First-principles data

Within r2SCAN+U, congolite (Fe-Cl boracite) (600 K) is found to have a median free path (heat carriers) of 46 nm, a median speed (heat carriers) of 4.3 km/s and a median lifetime (heat carriers) of 8.0 ps.

ZnSeO3 (space group P21/c) (at 600 K) was studied in r2SCAN, where its median free path (heat carriers) equals 10 nm, its median speed (heat carriers) equals 2.1 km/s and its median lifetime (heat carriers) equals 4.1 ps.

AuSbO4 (space group No. 9) (600 K) was studied in r2SCAN, where its median free path (heat carriers) equals 20 nm, its median speed (heat carriers) equals 2.8 km/s and its median lifetime (heat carriers) equals 6.6 ps.

Within r2SCAN+rVV10, BaAg2SnSe4 (space group I222) (at 300 K) is found to have a median free path (heat carriers) of 14 nm, a median speed (heat carriers) of 1.4 km/s and a median lifetime (heat carriers) of 8.6 ps.

Ti8C5 (space group No. 166) (300 K) was studied in r2SCAN, where its median free path (heat carriers) equals 130 nm, its median speed (heat carriers) equals 4.6 km/s and its median lifetime (heat carriers) equals 27 ps.

Within r2SCAN, CuCd2(PO4)2 (space group P-1) (at 300 K) is found to have a median free path (heat carriers) of 32 nm, a median speed (heat carriers) of 2.4 km/s and a median lifetime (heat carriers) of 11 ps.

Tm2O2S (space group P-3m1) (at 300 K) was studied in r2SCAN, where its median free path (heat carriers) equals 58 nm, its median speed (heat carriers) equals 2.5 km/s and its median lifetime (heat carriers) equals 23 ps.

Within r2SCAN+U, dysprosium cobaltate (space group No. 62) (300 K) is found to have a median free path (heat carriers) of 75 nm, a median speed (heat carriers) of 3.2 km/s and a median lifetime (heat carriers) of 20 ps.